- reaction Si2Cl6* → 2 SiCl3* on Si-terminated tetragonal MoSi2(112) precovered with 1.8 C6H6 per nm², 1.65 nm² of surface per periodic cell: harmonic transition-state theory on RPBE//rev-vdW-DF2 (remark: only an estimate, as no saddle converged; may be too fast, as any rise to the separated fragments isn't counted; further bonds break past the saddle) log₁₀ of the reaction probability per gas-surface collision at 300 °C, without blocking by the layer -27.9
- reaction Rh(hfac)(CO)2* → Rh(CO)2* + hfac* on Rh(111) precovered with 2.5 I per nm², 1.57 nm² cell, hfac: hexafluoroacetylacetonate: r²SCAN+rVV10//rev-vdW-DF2 (remark: the same calculation in rev-vdW-DF2 missed its lab check on clean surfaces' barriers; the barrier may be too high, as the path starts above the reactants' lowest state; the slab's lower magnetic state isn't used; the clean surface's cell may differ in width) ΔETS relative to the clean surface (gas-phase reference for both) 0.42 eV
- homogeneous gas-phase protolytic reaction between NbCl2F3 and HCl producing NbCl3F2 and HF: CCSD(T)//ωB97X-D3(BJ) (remark: the same calculation in ωB97M-V missed its lab check on transition metals' reaction enthalpies) H(products) − H(reactants) at 298 K 21.7 kJ mol⁻¹
- zincblende indium phosphide (space group No. 216), In-on-P antisite (In_{P}), total spin moment of 2 μB in the +2 charge state and 3 μB in the +1 charge state: HISS (remark: the spin is unsure; such values missed their lab check) E(q = +2, Req of q = +1) − E(q = +2, Req of q = +2) 0.33 eV, Huang–Rhys factor on the q = +2 potential energy surface, starting from the q = +1 structure 32, effective phonon energy at charge +2, +2/+1 configuration coordinate 9 meV, E(q = +1, Req of q = +2) − E(q = +1, Req of q = +1) 0.59 eV, Huang–Rhys factor on the q = +1 potential energy surface, starting from the q = +2 structure 35, effective phonon energy at charge +1, +2/+1 configuration coordinate 16 meV
- amorphous InGaZnO_x (In/Ga/Zn molar ratio 3/1/2), O atom (bonded to 2 In and 2 Zn; 3.15 Å from the defect) at an O vacancy holding two H (charge 0; as two H on metals; the missing O was bonded to 1 In and 2 Zn; nearest metals Zn at 2.0 Å, In at 2.0 Å, Zn at 2.3 Å, In at 3.2 Å and Ga at 3.5 Å): r2SCAN (remark: not checked against measurements; a learned potential made the glass; with the core hole its sign may differ) initial-state chemical shift of the O 1s binding energy from its mean in the defect-free film 0.04 eV, initial-state oxygen 1s core-electron binding energy minus that of the same atom without the defect 0.07 eV
- CH3CH(CH3)OH* → CH3C(CH3)OH* + H* on Mo(110) precovered with 3.6 PF3/nm², 1.12 nm² of surface per periodic cell: rev-vdW-DF2 C-H bond length in the transition state (breaking bond) 1.54 angstrom, ν‡ (magnitude of the imaginary frequency, fixed slab) 1041 cm-1, net adsorbate charge at the transition state from Bader analysis -0.27 e, zero-point energy contribution to the forward activation barrier -0.19 eV
- BSG oxide with a 4:15 B-to-Si atomic ratio (simulation cell Si30B8O72), reaction Si-O + H2 → Si-H + H-O of one molecule with one Si-O bond, representative scissile bond of 1.62 Å, attacked Si center 4-fold coordinated by O, departing O 2-fold by Si with a bond angle of 136°: rev-vdW-DF2 on r²SCAN+rVV10 geometries (remark: barely checked against measurements; the glass is a bond-switching model; probably about 0.2 eV too low, to judge by coupled cluster on molecules) energy of the activated complex relative to the free gas and the bare glass 2.63 eV, barrier to reaction from the molecule's energetically most favourable state beside the bond 2.48 eV
- Ga dangling bond (backed by two As and one O) with Si in place of the Ga near the interface of Al2O3 on Ga-terminated GaAs(001), 0.5 Å inside GaAs from interface 2, where its bottom cation-terminated (001) surface meets Al2O3: r2SCAN (remark: one site in one model; not checked against measurements) passivation reaction energy (negative if exothermic) exchanging atoms with Si and α-Ga (Fermi level at mid-gap of GaAs) 0.21 eV
- HfZrO4 (space group Pc), Mg on Hf's site next to a vacancy of O, on the O site with 2 Hf + 2 Zr neighbours at a mean 2.19 Å, net spin 1 μB at charge -1 and 0 μB at charge -2, in a metastable form at charge -1: r²SCAN + one-dimensional multiphonon theory with HSE06 coupling (remark: depends on where the coupling is taken; such values missed their lab check badly, and real capture can be far faster) direct multiphonon electron capture cross-section at 300 K, charge state -1 6.9e-17 cm²
- cubic indium(III) oxide, defect pair of substitutional Ge on the In site and substitutional Zn on the In site (Ge_{In}–Zn_{In}), charge +1, spin 1/2, on the In site with 6 O at a mean 2.18 Å and the In site with 6 O at a mean 2.19 Å, about C1 symmetry, nucleus: In with 6 O at 2.11 to 2.27 Å, 2.27 Å from the atom with the most spin: r²SCAN on HSE06 geometries (remark: a lower, rearranged state exists) quadrupolar coupling constant CQ of ¹¹⁵In 151 MHz, Voronoi spin population of the atom -0.004 electrons
- adlayer of EtCp on Ir(100), 1.19 nm² of surface per periodic cell: optB88-vdW//rev-vdW-DF2 (remark: not checked against measurements) average formation energy per adsorbed species at 0.8 per square nanometre, relative to CH4 and H2 in the gas phase 3.99 eV, average formation energy per adsorbed species at 1.7 per square nanometre, relative to CH4 and H2 in the gas phase 4.04 eV, average formation energy per adsorbed species at 2.5 per square nanometre, relative to CH4 and H2 in the gas phase 4.22 eV, average formation energy per adsorbed species at 3.4 per square nanometre, relative to CH4 and H2 in the gas phase 4.55 eV
- Al(CH3)2F* → Al(CH3)2* + F* on the Al-terminated D0₂₃ ZrAl3(110) surface: RPBE//rev-vdW-DF2 forward barrier Ea,fwd, referenced to the adsorbed reactant 0.42 eV, apparent activation barrier, referenced to the gas-phase reactant -0.36 eV
- (100) face of MgO with no adsorbed species, one impact of a neutral 50 eV Ar atom, θ = 0°, impact point 0.1 Å from the topmost atom, O, trajectory 0.09 Å from top-level O and 0.10 Å from Mg lying 2.1 Å beneath the top, T = 0 K: PBEsol molecular dynamics (remark: not checked against measurements; one trajectory, not a mean) kinetic energy of the scattered Ar 5.82 eV, E_f/Ei of the scattered Ar 11.6 %
- polar tetragonal (P4mm) PbTiO3(001) slab between the (001) faces of two short-circuited platinum electrodes, PbO-terminated film, 17 cation planes, fcc Pt electrodes clamped to the film lattice, abrupt monodomain model, top interface with a full layer of Ba on the outermost cation sites, polarization pointing into the top interface, layers counted from the bottom one: r²SCAN+rVV10 (remark: not checked against measurements) LDOS at EF (cation plane 7) 6.1e-06 per eV per cation, LDOS at EF (cation plane 8) 7.7e-06 per eV per cation, LDOS at EF (cation plane 9) 4.4e-07 per eV per cation, LDOS at EF (cation plane 10) 2.8e-06 per eV per cation, LDOS at EF (cation plane 11) 1.1e-06 per eV per cation, LDOS at EF (cation plane 12) 2.9e-05 per eV per cation
- TaN(001)/a-HfO2/TaN(001) stack with 4.8 extra O atoms per nm², N atom (bonded to 5 Ta at 2.18 to 2.29 Å; 3.2 Å from the defect's centre; in the electrode's outer plane) at N on O's site (2.1 Å into the amorphous HfO2 from the electrode's outer plane) in a stack: PBEsol ΔSCF on r²SCAN geometries (remark: atoms' shifts narrowly missed their lab check; one small model of the interface; the stack has a lower, rebuilt form; includes a wider rearrangement of the stack) EB(N 1s, with defect) − EB(N 1s, same atom without defect) 0.42 eV, initial-state part of the defect-induced N 1s BE shift (same atom, with vs. without the defect) 0.35 eV, final-state (screening) contribution to the N 1s binding energy shift relative to the same atom in the defect-free structure 0.07 eV
- aqueous oxidation of the Si-H bond of Si-H at a corner of a ten-atom cage cut from silicon and capped with H, as on a (111) face (a cluster model of silicon) by H2O2 with HF, 3 additional explicit water molecules, 1 M preassociated etchant, single-step oxidation: ωB97M-V/SMD//B3LYP-D4 (remark: this method missed its lab check) free energy of the pre-reaction complex with respect to the isolated reactants at 25 °C 25.8 kJ mol⁻¹, free energy barrier from the separated reactants at 25 °C for forming Si–O and H–O bonds and breaking Si–H and O–O bonds with transfer of 4 H 144.7 kJ mol⁻¹, ΔG of the product complex vs. separated reactants (25 °C) -383.9 kJ mol⁻¹
- product complex of the gas-phase protolysis Ru(Me-amd)2(CO)2 + HCOOH → Ru(Me-amd)(HCOO)(CO)2 + HMe-amd, singlet; HMe-amd: N,N'-dimethylacetamidine, Me-amd: N,N'-dimethylacetamidinate: r²SCAN-D4//ωB97X-D3(BJ) (remark: not checked against measurements) 298 K enthalpy referenced to the isolated reactants -110.3 kJ mol⁻¹
- wurtzite aluminum nitride (space group No. 186), defect pair of substitutional Mg on the Al site and the Al vacancy (Mg_{Al}–V_{Al}), total spin moment of 2 μB in the -2 charge state and 1 μB in the -3 charge state: r2SCAN (remark: the pair isn't bound at some charges) configuration coordinate displacement ΔQ for the -2/-3 transition 1.07 amu^½ Å, largest single-atom relaxation between charge states -2 and -3 0.12 angstrom
- [Hf(C9H6NO)(OH)(H2O)5]²⁺(aq), dodecahedral, singlet, ligand bound by 1 phenolic O and 1 ring N; ligand, in any protonation state: 8-hydroxyquinolinate: ωB97M-V/SMD//B3LYP-D4 with no outer waters Hf IAO atomic charge 1.73 e, intrinsic atomic orbital charge on the 8-hydroxyquinolinate ligand -0.31 e, IAO group charge averaged over the water ligands 0.20 e, OH ligand charge (IAO) -0.44 e, most positive IAO partial charge among the hydrogen atoms 0.446 e
- In-Ga-O in the amorphous phase (In:Ga at. ratio 1:2), O atom (of a hydroxyl; neighbours Ga at 1.93 Å (which has 5 O), In at 2.41 Å (7 O); H at 0.971 Å; 0.97 Å from the defect) at interstitial H (charge +1; as a hydroxyl; nearest metals Ga at 2.3 Å, In at 2.7 Å, Ga at 3.1 Å, In at 3.3 Å and Ga at 3.3 Å): LAK with a full core hole on r²SCAN geometries (remark: such values missed their lab check; a learned potential made the glass) E_onset(with defect) − E_onset(without defect) for the same atom's O K-edge absorption 1.90 eV, O K-edge XANES centroid shift (same atom, with defect minus without) 0.76 eV
- β-silicon nitride, defect pair of substitutional Ge on the Si site and the H interstitial (Ge_{Si}–H_{i}), total spin moment of 0 μB in the +1 charge state and 1 μB in the 0 charge state: HISS (remark: it has rearranged away from the named sites; one charge is never the lowest (negative U)) configuration coordinate displacement ΔQ for the +1/0 transition 11.19 amu^½ Å, largest single-atom relaxation between charge states +1 and 0 1.33 angstrom
- Ga-Zn-O in the amorphous phase (Ga:Zn at. ratio 1:2), O atom (bonded to 1 Ga and 3 Zn at 1.92 to 2.01 Å), no defects, quench #7: r2SCAN (remark: such values missed their lab check; a learned potential made the glass) oxygen-17 quadrupolar coupling C_Q 1.94 MHz, asymmetry parameter of the nuclear quadrupole interaction 0.80
- wet-etch step in which aqueous F⁻ breaks the Ge-Si bond of the SiGe cluster model GeH2(SiH3)-SiH3, direct mechanism with no adduct intermediate, 6 additional explicit waters, etchant concentration 1 mol/L: r²SCAN-D4/SMD//B3LYP-D4 (remark: this method missed its lab check; the change with temperature is unreliable; rough, as its top isn't a saddle; ωB97M-V's barriers for Ge and SiGe are far above those from measured etch rates) log10 k (Eyring, per bond, k in s⁻¹, 80 °C, 1 M etchant) -13.5
- oxygen vacancy close to the interface between amorphous SiO2 and (-201) β-Ga2O3, 2-coordinated site (all Si) in amorphous SiO2, 3.1 Å away from interface 2: r2SCAN (remark: one site in one model; includes a wider rearrangement of the stack; its rebonding leaves an atom further out short of a bond; not converged with the cell's size; the same calculation in HSE06 missed its lab check) defect effective U parameter centered on charge state +1 -2.39 eV
- polar orthorhombic hafnia (space group No. 29), substitutional W on the Hf site (W_{Hf}), charge +1, spin 1/2, about C1 symmetry, nucleus: Hf with 7 O at 2.03 to 2.30 Å, 3.93 Å from the atom with the most spin: PBEsol on HSE06 geometries (remark: hardly checked against measurements for such a metal; the electron may be partly the host's own; the isotropic part lacks core polarization) isotropic hyperfine coupling constant of ¹⁷⁷Hf 7.10 MHz, axial part (A∥ − A_iso)/2 of the ¹⁷⁷Hf hyperfine tensor 0.67 MHz
- the reaction SiH3Cl* → SiH2Cl* + H* on Si-terminated C54-TiSi2(111) precovered with 4.4 CH3CH(CH3)O per nm², 1.36 nm² cell: harmonic transition-state theory on optB88-vdW//rev-vdW-DF2 (remark: the same calculation in rev-vdW-DF2 missed its lab check on clean surfaces' barriers; the surface itself rearranges; the layer rearranges into a higher form than its reference, and a lower one may exist; the layer has a lower arrangement that the search missed; counts from the reactant's rearranged layer; the top may be too high, as its layer is in a higher form than the reactant's; the search may have missed a lower arrangement of the layer) log10(k_rev/s⁻¹) at 300 °C, per site at unit coverages 11.1
- H diffusion along the coincidence interface of Cu(111) with C-terminated 3C-SiC(-1-1-1), matched at 13:9 surface cells, rotated by 13.9°, SiC strained by -1.4% and -1.4%: r2SCAN (remark: this method missed its lab check; an idealized interface) segregation energy, E_seg, with respect to the most stable bulk site in Cu (negative for attraction) -0.48 eV
- quartz-type germania, substitutional Ti on the Ge site (Ti_{Ge}), charge +1, spin 1/2, about C1 symmetry, nucleus: Ti with 4 O at 1.76 to 1.99 Å, part of the defect, 1.99 Å from the atom with the most spin: HSE06 (remark: a lower, rearranged state exists) Voronoi spin population of the atom -0.041 electrons, s-orbital spin population in the atom's PAW sphere -0.003 electrons, p-orbital spin population in the atom's PAW sphere -0.003 electrons, Nd↑ − Nd↓ in the atom's PAW sphere -0.041 electrons
- Zn2SiO4 with an amorphous structure, reaction Zn-O + CH3OH → Zn-OCH3 + H-O of one molecule with one Zn-O bond, at one representative 1.97 Å Zn–O bond, attacked Zn coordinated by 4 O, leaving O by 1 Si and 2 Zn at 117° and 130° to that bond: transition-state theory on r²SCAN+rVV10 (remark: not checked against measurements; a learned potential made the glass; other bonds change too; the search is unsure in glasses with a metal; rough, as the saddle's unstable mode wasn't resolved; leaves out any barrier to the bond's final parting; no tunnelling or back reaction) log10 rate coefficient (s⁻¹, molecule already at the bond, 400 °C) 1.0, log10 rate coefficient (s⁻¹, molecule already at the bond, 900 °C) 6.0
- reaction Cu(hfac)2(g) + SiH4(g) → Cu(s) + SiH3OC(CF3)(CHC(CF3)(O))(g) + Hhfac(g), Hhfac: hexafluoroacetylacetone (enol), hfac: hexafluoroacetylacetonate: r²SCAN+rVV10//rev-vdW-DF2 (remark: this method missed its lab check, putting depositions too far uphill) reaction energy without zero-point or thermal corrections -1.05 eV, free energy change of the reaction at 200 °C, 1 bar of each gas -1.19 eV, free energy change of the reaction at 300 °C, 1 bar of each gas -1.24 eV, free energy change of the reaction at 400 °C, 1 bar of each gas -1.29 eV
- Si vacancy with added 3 H near the interface of nitrided SiO2 on 4H-SiC(11-20), Δz = 2.2 Å into 4H-SiC from interface 1: HISS (remark: one site in one model; the defect moves or rebonds away from this site; includes a wider rearrangement of the stack; not checked against measurements) passivation energy E_pass vs. H2 molecules at EF = Ev + Eg/2 of 4H-SiC (exothermic if negative) -5.46 eV
- initially bare, fully dehydroxylated (siloxane-bridged) α-quartz SiO2(0001) after loss of 1.4 O/nm² and uptake of 2 Cl per O lost, simulation cell with a 1.44 nm² cross-section parallel to the surface: rev-vdW-DF2//r²SCAN+rVV10 (remark: a rebuilt layer, which a real surface needn't reach) E_vac(modified) − E_vac(unmodified), each relative to the potential deep in the slab 0.00 eV